Computed values

* Nb2C [P-3m1]: isotropic Eliashberg theory in PBEsol isotropic Eliashberg T_c 0.3 K
* hexagonal GaHf₂C [#194]: isotropic Eliashberg theory in PBEsol isotropic Eliashberg T_c 0.0 K